Calculated properties

With G0W0@ωB97X-D3(BJ)//ωB97X-D3(BJ), we obtain for gaseous GaH3(OH2) (name: aquatrihydridogallium) (remark: not checked against measurements) a BE of occupied level 2 (levels counted from the highest, degeneracies grouped) of 13.6 eV, a BE of occupied level 3 (levels counted from the highest, degeneracies grouped) of 15.4 eV, a BE of occupied level 4 (levels counted from the highest, degeneracies grouped) of 17.2 eV, a BE of occupied level 5 (levels counted from the highest, degeneracies grouped) of 20.6 eV, a BE of occupied level 6 (levels counted from the highest, degeneracies grouped) of 25.5 eV and a BE of occupied level 7 (levels counted from the highest, degeneracies grouped) of 34.2 eV. With LAK on r2SCAN geometries, we obtain for an O atom (bonded to 2 Ga and 1 Zn at 1.81 to 2.27 Å) in amorphous Ga-Zn-O with Ga:Zn = 5:1 (pristine, quenched model 6) (remark: such values missed their lab check; a learned potential made the glass; the sign means little, as η is near 1) a NQCC C_Q for ¹⁷O of -3.44 MHz. Calculations on 4H-SiC (P63mc) with V on 2.78% of the C sites (1.3×10²¹ cm⁻³) (periodic array of neutral dopants, site beside 4 Si (hexagonal), at the undoped r2SCAN lattice, site symmetry m, no spin-orbit coupling) with LAK on r2SCAN geometries (remark: not checked against measurements; another form is close in energy, and other methods may prefer it) yield a calculated mean position of the second-lowest majority-spin V d level in the band gap above the VBM of 1.52 eV, a calculated bottom of the second-lowest majority-spin V d level in the gap (above the valence band edge) of 1.02 eV, a calculated top of the second-lowest majority-spin V d level in the gap (above the valence band edge) of 1.71 eV, a second-lowest majority-spin V-d gap level occupancy of 100 % and a share on V of the second-lowest majority-spin V d level in the gap of 67 %. Calculations on Rh on In's site in bixbyite In2O3 [Ia-3] (charge +1, spin 1/2, on the In site with 6 O at a mean 2.18 Å, about Ci symmetry, nucleus: O with 1 Rh at 2.00 Å and 3 In at 2.21 to 2.28 Å, 2.0 Å from the atom with the most spin, mean of 2 alike) with HSE06 hybrid DFT yield a smallest-magnitude principal value of the ¹⁷O hyperfine tensor of 3.61 MHz, a ¹⁷O principal hyperfine coupling constant (middle by magnitude) of 6.37 MHz, a ¹⁷O HFC principal value Aii (greatest in magnitude) of -16.0 MHz and a core correction A1c to the ¹⁷O Fermi-contact hyperfine coupling of 3.88 MHz. With HSE06 ΔSCF on r2SCAN+rVV10 geometries, we obtain for a C atom (bonded to 3 H and C; one of 3 alike) of intact adsorbed (2,4-dimethylpentadienyl)(ethylcyclopentadienyl)ruthenium on hydroxylated monoclinic HfO2 (-111) facet with 2.3 terminal OH and 2.3 μ-OH groups per nm² (θ = 0.76 nm⁻²) (remark: not checked against measurements) a core-level C 1s binding-energy shift (relative to C bonded to 3 H and C in gaseous Ru(EtCp)(dmpd), C-C 1.50 Å) of -0.23 eV. With rev-vdW-DF2, we obtain for an ordered monolayer of the alkyne C14H26 (C-H* + R-C≡CH → C-CH=CHR*, R = dodecyl) on H-capped diamond(111), each top C atom bonded to exactly one H (packing density 3.65 molecules/nm², 1 per supercell) a number of gauche defects in the tails of 0 per cell, a mean number of surface anchoring bonds of 1 per molecule and a bond length from the molecule's C to the surface's C of 1.53 Å. With r2SCAN on r2SCAN+rVV10 geometries, we obtain for an isolated slab of 6 cation layers cleaved from bulk rutile TiO2 (P42/mnm) along the (110) plane ((2×1) surface supercell, unpassivated, 2 Al_Ti + 1 V_O per 38 Å², dopants in the central layers) (remark: not checked against measurements) a solution energy (taking up corundum and giving off rutile TiO2) of 0.934 eV per Al and an absolute difference in vacuum-level step between the doped and undoped films of 0.34 eV. With LAK on r2SCAN geometries, we obtain for an O atom (bonded to 3 Ga at 1.85 to 1.93 Å) (the higher in coupling of 2 such) in amorphous-phase Ga2O3 (pristine, quenched model 6) (remark: such values missed their lab check; a learned potential made the glass) a NQCC C_Q for ¹⁷O of 4.79 MHz. Calculations on a near-interface oxygen interstitial in SiO2/4H-SiC(1-100) (on the amorphous SiO2 side of interface 2 at 0.1 Å, 1 C + 2 Si neighbours in the +2 state and 2 Si in the -2 state) with r2SCAN meta-GGA (remark: one site in one model; its rebonding leaves an atom further out short of a bond; its depth differs with its charge; the same calculation in HSE06 missed its lab check) yield a defect level (0/-2) above EV of 4H-SiC of 2.21 eV. Calculations on the etch reaction 1/2 La2O3(s) + 3 HCl(g) + NH3(g) → LaCl3(NH3)(g) + 1.5 H2O(g) of bulk La2O3 [P-3m1] with HSE06-D3(BJ)//r2SCAN+rVV10 (remark: only r2SCAN+rVV10 has a lab check's verdict; the last uptake includes an O atom's return to its site) yield an overall energy of reaction per atom etched of -0.66 eV. Calculations on an O atom (neighbours Zn at 2.00 Å (which has 4 O), In at 2.12 Å (5 O), In at 2.17 Å (5 O), In at 2.42 Å (6 O); 2.68 Å from the defect) at an O vacancy (charge +2; the missing O was bonded to 2 In and 2 Zn; nearest metals Zn at 2.2 Å, Zn at 2.7 Å, In at 2.8 Å, In at 3.0 Å and Zn at 3.1 Å) in amorphous In-Zn-O with In:Zn = 1:2 with LAK on r2SCAN geometries (remark: such values missed their lab check; a learned potential made the glass; the sign means little, as η is near 1) yield a NQCC C_Q for ¹⁷O of -2.66 MHz and an asymmetry ηQ of the quadrupole coupling tensor of 0.92. With HSE06 hybrid DFT, we obtain for the carbon–yttrium complex (CO–YAl) in α-aluminum(III) oxide [R-3c, rhombohedral] (charge +3, spin 1/2, about C1 symmetry, nucleus: Y with 9 O at 2.01 to 3.01 Å and 1 C at 2.31 Å, part of the defect, 2.31 Å from the atom with the most spin) (remark: the isotropic part lacks core polarization) a smallest-magnitude principal value of the ⁸⁹Y hyperfine tensor of -10.2 MHz, an intermediate-magnitude principal value of the ⁸⁹Y hyperfine tensor of -11.1 MHz and a largest-magnitude principal value of the ⁸⁹Y hyperfine tensor of -18.6 MHz. With RPBE//r2SCAN+rVV10, we obtain for the etch step (*O)2SiF2 + HF(g) + H2O(g) → (*O)SiF3 + *OH + H2O(g) (HF breaking the Si-O back bond, with H2O as the proton's relay; once the site has reacted with 2 HF) on bare (0001) surface of α-quartz SiO2, capped by siloxane (Si–O–Si) bridges (1.44 nm² surface cell) (remark: not checked against measurements) a co-adsorption energy of the two reactant molecules (negative if bound) of -0.26 eV, a ΔE (separated reactants → separated products) of -0.10 eV, a reaction energy E_rxn (separated reactants to separated products, best of the sites sampled) of -0.39 eV and a final-state energy relative to the separated reactants (products still adsorbed) of -0.34 eV. With RPBE ΔSCF on r2SCAN+rVV10 geometries, we obtain for a C atom (in C6H14N; bonded to H, N and 2 C; C-N 1.50 Å, C-C 1.53 to 1.54 Å) of the adsorbed product of the step SiH3(NiPr2) → SiH3* + NiPr2* on W(110), with half a layer of O in threefold hollows (2×1) (coverage 0.88 per nm²) (remark: not checked against measurements; the product may have lower forms) a core-level C 1s binding-energy shift (relative to C bonded to H, N and 2 C in gaseous SiH3(NiPr2), after adding the adsorbate-free surface's work function) of -1.25 eV. With DD-r2SCAN, we obtain for the selenium vacancy (VSe) in 2H-tungsten(IV) selenide (total magnetic moment 0 μB for q = 0 and 1 μB for q = -1) (remark: such barriers missed their lab check, and real ones can be far lower) a ΔEb for e⁻ capture (Marcus), initial charge state 0 of 0.10 eV and a Marcus barrier for hole capture in charge state -1 of 2.26 eV. With r2SCAN+rVV10//rev-vdW-DF2, we obtain for Cl elimination, SiClN(C(CH3)(NCH3))(CH3)* → SiN(C(CH3)(NCH3))(CH3)* + Cl*, on Sc/Si-terminated ScSi(010) (c < a < b axis convention) (remark: the same calculation in rev-vdW-DF2 missed its lab check; no saddle was found on the path) a ΔE_max of the proposed path vs. adsorbed reactant of 0.00 eV. With PBEsol on HSE06 geometries, we obtain for the lanthanum–vacancy complex (LaHf–VO) in hafnium zirconate (HfZrO4) [Pc, monoclinic] (polar orthorhombic phase, Hf and Zr in alternate (001) planes, charge +2, spin 1/2, on the O site with 2 Hf and 1 Zr at a mean 2.11 Å, about C1 symmetry, nucleus: Hf with 7 O at 2.01 to 2.24 Å, 2.2 Å from the atom with the most spin) (remark: the defect's images may have set the spin's place; the isotropic part lacks core polarization) an isotropic hyperfine coupling constant of ¹⁷⁷Hf of -16.9 MHz and a ¹⁷⁷Hf anisotropic hyperfine parameter b (A∥ = a + 2b) of -0.47 MHz. With r2SCAN meta-GGA, we obtain for 7.6×10²⁰ cm⁻³ O-doped SiC (polytype 3C, F-43m, Si-site dopant fraction 1.56%) (ordered neutral dopants, lattice constants fixed at pristine r2SCAN values, dopant site symmetry mm2, SOC neglected) (remark: not checked against measurements) a CB group velocity divided by that of the pristine host, corrected for supercell folding and taken at the level one electron per impurity atom would reach of 0.94, an unfolded conduction-band spectral weight at the Fermi level expected for one electron per dopant of 94 %, a contribution of oxygen orbitals to the conduction band at the hypothetical Fermi surface for one electron per dopant of 1.0 % and a wavefunction weight of the undoped conduction band on the replaced atom, at the nominal Fermi level for one electron per impurity atom of 1.1 %. With HSE06 hybrid DFT, we obtain for a nickel atom occupying a zirconium lattice site (NiZr) in monoclinic zirconium(IV) oxide (charge -1, spin 1/2, about C1 symmetry, nucleus: Ni with 6 O at 1.86 to 2.19 Å, part of the defect and with the most spin) (remark: transition-metal guests' couplings missed their lab check; the orbital term is left out, and may be large) a b(⁶¹Ni) (A∥ = a_iso + 2b) of -65.7 MHz. With rev-vdW-DF2, we obtain for CH3CH(CH3)CH3 adsorbed on Al/Ru-terminated RuAl(110) (remark: this method missed its lab check on binding energies) an adsorption Gibbs free energy ΔG_ads(T, p) at T = 200 °C and p = 10 Pa, harmonic approximation of 0.53 eV, an adsorption Gibbs free energy ΔG_ads(T, p) at T = 300 °C and p = 10 Pa, harmonic approximation of 0.75 eV and an adsorption Gibbs free energy ΔG_ads(T, p) at T = 400 °C and p = 10 Pa, harmonic approximation of 0.98 eV. With r2SCAN+rVV10 on r2SCAN geometries, we obtain for one additional Ag atom in normal-density a-SiO2 (bond-switching model) (defect charge +1, ensemble average over cells) (remark: not checked against measurements; the glass is a bond-switching model) a migration energy barrier to a distance of 10 Å, referenced to the lowest site of 0.63 eV. With HSE06 hybrid DFT, we obtain for a substitutional platinum impurity (PtGe) in diamond-cubic germanium [Fd-3m, cubic] (at the measured lattice, charge +1, spin 1/2, about C3v symmetry, nucleus: Ge with 1 Pt at 2.41 Å and 3 Ge at 2.44 to 2.48 Å, 2.41 Å from the atom with the most spin, mean of 3 alike) (remark: sensitive to the k-mesh; rough, as it's sensitive to the k-mesh; the isotropic part lacks core polarization) a smallest-magnitude principal value of the ⁷³Ge hyperfine tensor of -2.84 MHz, a ⁷³Ge A-tensor principal component (second largest in magnitude) of -3.48 MHz and a ⁷³Ge A-tensor eigenvalue of largest magnitude of -7.61 MHz. Calculations on the gas-phase ion-pair formation e⁻ + TaO(OH)(OtBu)2 → TaO(OtBu)2⁺ + OH⁻ + e⁻ with PBE0-D3(BJ)//ωB97X-D3(BJ) (remark: not checked against measurements) yield a thermochemical reaction threshold ΔE(0 K) of 10.67 eV. Calculations on the gas-phase oxidative addition Co(CH2CHCH2)(CO)2 + CH3CH2I → Co(CH2CHCH2)(C2H5)I(CO)2 with transition-state theory with Eckart tunneling on PBE0-D3(BJ)//ωB97X-D3(BJ) (remark: the same calculation in ωB97M-V missed its lab check on rates; may be far slower at low pressure; backside and radical paths weren't searched) yield a log₁₀[k∞(100 °C)/(cm³ molec⁻¹ s⁻¹)] of -31.6, a log₁₀[k∞(200 °C)/(cm³ molec⁻¹ s⁻¹)] of -28.2, a log₁₀[k∞(300 °C)/(cm³ molec⁻¹ s⁻¹)] of -26.0 and a log₁₀[k∞(400 °C)/(cm³ molec⁻¹ s⁻¹)] of -24.3. Calculations on an isolated Pt adatom at the A step of stepped Ru(0001) (square microfacet) with transition-state theory on PBEsol (remark: the same calculation in r2SCAN+rVV10 missed its lab check on barriers; the prefactor is assumed, and may be tenfold off) yield a step-edge exchange rate per path for adatom descent at 25 °C of 0.083 s⁻¹, a step-edge exchange rate per path for adatom descent at 100 °C of 41 s⁻¹, a step-edge exchange rate per path for adatom descent at 250 °C of 48000 s⁻¹ and a step-edge exchange rate per path for adatom descent at 400 °C of 2.4e+06 s⁻¹. With r2SCAN meta-GGA, we obtain for a Janus monolayer of NbOFCl (NbOI2-type) with F facing up and Cl facing down (in a form with the cell's two metals shifted opposite ways, on its own relaxed lattice) (remark: not checked against measurements) an E_rel (reference: polar structure) of -6.1 meV per 8-atom cell. With r2SCAN meta-GGA, we obtain for the vacancy–hydrogen complex (V_Te–H_i) in zinc-blende cadmium(II) telluride [F-43m, cubic] (charge +1, atom: Te with 4 Cd at 2.76 to 2.87 Å, 4.7 Å from the defect) a ground-state q_Bader(Te) of -0.58 e and a Bader charge difference Δq of Te (defective minus pristine crystal) of 0.02 e. Calculations on an N atom (in C12H33HfN4; bonded to 2 C and Hf; one of 2 alike) of reacted Hf(NEtMe)4 (turned into C12H33HfN4 (with H from the slab, on Ga and O)) on amorphous InGaZnO4 with 6.9 OH groups/nm² (θ = 0.43 nm⁻²) with HSE06 ΔSCF on r2SCAN+rVV10 geometries (remark: its lab check passed, but had no case like this; one small patch, and a learned potential made the glass; the surface is metastable, as it has a lower form; other products may be lower) yield a N 1s BE (vs. E_vac of the adsorbate-free surface, one-point calibration to experiment) of 402.08 eV. With r2SCAN meta-GGA, we obtain for a Zn atom (bonded to 4 O; 2.77 Å from the defect) at interstitial H (charge -1; as a hydroxyl; nearest metals Zn at 2.4 Å, In at 2.6 Å, In at 2.7 Å, Zn at 2.8 Å and In at 2.9 Å) in amorphous In-Zn-O with In:Zn = 2:1 (remark: not checked against measurements; a learned potential made the glass; it may ionize in a larger cell; metals trap two of the electrons, and in HSE06 such forms are almost never as stable as charge +1; includes a lasting rearrangement of the glass; without the cell's charged background, about 0.2 eV higher per unit of positive charge; with the core hole its sign may differ) an initial-state Zn 1s core-level binding energy shift relative to the Zn average in the defect-free film of 0.27 eV and an initial-state Zn 1s core-level binding energy shift relative to the same atom in the defect-free structure of 0.26 eV. Calculations on the reaction SiH3N(CH3)2* → N(CH3)2* + SiH3* on Si-terminated C54-TiSi2(111) precovered with 8.8 Si per nm² (1.36 nm² cell) with harmonic transition-state theory on optB88-vdW//rev-vdW-DF2 (remark: the same calculation in rev-vdW-DF2 missed its lab check on clean surfaces' barriers) yield a log10 k_fwd (s⁻¹) at 200 °C of 5.7, a log10 k_fwd (s⁻¹) at 300 °C of 6.8, a log10 k_fwd (s⁻¹) at 400 °C of 7.6, a log10 kb (s⁻¹ per site, unit coverages) at 300 °C of 2.9 and a log₁₀ of the surface reaction probability per collision from the gas phase at 300 °C of -3.8. Calculations on anatase TiO2 with 1 Zn for Ti and 2 Sb for Ti in 16 formula units (lowest arrangement found, stress-free, space group C2, the ideal anatase cell's axes a ≤ b) with PBEsol on r2SCAN+rVV10 geometries (remark: not checked against measurements) yield a mean Zn Born charge Z* parallel to a of 2.74 e, a mean Born charge of zinc in the b direction of 2.74 e, a Born effective charge along c averaged over all Zn ions of 2.62 e, a mean O Born charge Z* parallel to a of -2.94 e, a mean Born charge of oxygen in the b direction of -2.94 e and a Born effective charge along c averaged over all O ions of -2.63 e. Calculations on aluminium arsenide (AlAs) [F-43m, cubic] (isotropic in-plane tensile strain, (110) orientation, out-of-plane lattice spacing optimized) with r2SCAN meta-GGA yield a minimum acoustic tensor eigenvalue ρv² under 14% biaxial strain of 12.6 GPa.